{"compound": "Lu2Ge2O7", "space_group": "C2/m", "system": "(110) surface, 16.1 Å film", "method": "HSE06 hybrid DFT", "computed minimum vertical band gap [eV]": 5.315}
{"compound": "chalcopyrite CuGaSe2", "system": "Ta-for-Ga substitution (TaGa), 1 in 10", "method": "r2SCAN meta-GGA", "ΔE_sub [eV]": 1.65}
{"compound": "Ga2SeTe2", "space_group": "Cc", "system": "As-for-Se substitution (AsSe), 1 in 6", "method": "r2SCAN+D3(BJ)-ATM", "total magnetization of the cell [Bohr magnetons]": 1, "highest spin moment of any atom [Bohr magnetons]": 0.412}
{"compound": "BaSrPt2Te2", "space_group": "Imm2", "method": "r2SCAN meta-GGA", "Debye temperature derived from elastic moduli [K]": 191.9}
{"compound": "CrB-type MnB", "system": "(001)-oriented surface, 17.6 Å film", "method": "DFT-LDA", "near-Fermi-level density of states (DOS, window half-width ≈ 0.2 eV) [states/eV per atom]": 0.429, "spin polarization P close to the Fermi level [%]": 7.85, "highest spin moment of any atom [Bohr magnetons]": 3.100}
{"compound": "Ta3MoZn8", "space_group": "P3m1", "system": "neutral vacant Zn site (VZn) (site 4 of 4), 36-atom cell, from the pure elements", "method": "DFT-LDA", "remark": "doubtful: it includes the strain energy of another functional's geometry", "defect formation energy [eV]": 2.61}
{"compound": "Zr2AuAg", "space_group": "P4mm", "system": "(110)-oriented surface, 7.4 Å film", "method": "DFT (PBEsol)", "near-Fermi-level density of states (DOS, window half-width ≈ 0.2 eV) [states/eV per atom]": 0.901}
{"compound": "Fr4RbBr5", "space_group": "Immm", "system": "(001)-oriented surface, 12.8 Å film", "method": "HSE06 hybrid DFT", "E_vac − E_VBM [eV]": 6.09}
{"compound": "A15 Mo3Si", "system": "Sn-for-Si substitution (SnSi), 1 in 8", "method": "HSE06 hybrid DFT", "remark": "doubtful: it includes the strain energy of another functional's geometry", "ΔE_sub [eV]": 1.85}
{"compound": "InGeTe", "space_group": "R-3m", "system": "atomically thin sheet, 2 layers", "method": "TASK", "E_vac − E_VBM [eV]": 4.98}
{"compound": "Ti2W5C3N4", "space_group": "P3m1", "system": "P-for-N substitution (PN) (site 2 of 4), 25% P", "method": "vdW-DF-cx", "near-Fermi-level density of states (DOS, window half-width ≈ 0.4 eV) [states/eV per atom]": 0.376}
{"compound": "MgCd2ZnS4", "space_group": "R3m", "method": "SevenNet-l3i5+D3(BJ) (machine-learned potential)", "VRH shear modulus G [GPa]": 16.12, "VRH Young's modulus [GPa]": 44.53, "c11 [GPa]": 87.18, "c12 [GPa]": 49.96, "c13 [GPa]": 46.36, "c33 [GPa]": 102.8}
{"compound": "RbGaBr6", "space_group": "P1", "method": "mBEEF", "remark": "doubtful: it includes the strain energy of another functional's geometry", "formation enthalpy [eV atom⁻¹]": -1.13}
{"compound": "La4Te3S", "space_group": "R-3m", "system": "(11-20) surface, 6.5 Å film", "method": "r2SCAN+rVV10", "near-Fermi-level density of states (DOS, window half-width ≈ 0.2 eV) [states/eV per atom]": 0.601}
{"compound": "Co4InO8", "space_group": "F-43m", "method": "BEEF-vdW", "near-Fermi-level density of states (DOS, window half-width ≈ 0.4 eV) [states/eV per atom]": 0.864, "spin polarization P close to the Fermi level [%]": -31.41, "highest spin moment of any atom [Bohr magnetons]": 0.203}
{"compound": "BaIrPtGa2", "space_group": "P4/nmm", "system": "neutral Ga on the Ir site (GaIr), 30-atom cell", "method": "r2SCAN meta-GGA", "near-Fermi-level density of states (DOS, window half-width ≈ 0.4 eV) [states/eV per atom]": 0.468}